compound & space group & method & volume [Å3/atom] \\
\hline
Hf3VMn8 & Cm & r²SCAN & 15.4 \\